formula; symmetry; system; functional; optimised power factor S²σ for hole doping (directional mean, model calibrated on full matrix elements) [μW/(cm K²)]
LuHSe; No. 194; carriers: holes; a model fitted to full electron-phonon transport (PBEsol, on bands fitted to HSE06's); 8.2
AuCs; No. 221; carriers: holes; a model fitted to full electron-phonon transport (PBEsol, on bands fitted to HSE06's, with spin-orbit coupling); 4.7
PtRb₂ICl₃; No. 38; -; a model fitted to full electron-phonon transport (PBEsol, on bands fitted to HSE06's, with spin-orbit coupling); 1.6
HfSeS; No. 156; carriers: holes; a model fitted to full electron-phonon transport (PBEsol, on bands fitted to HSE06's, with spin-orbit coupling); 4.9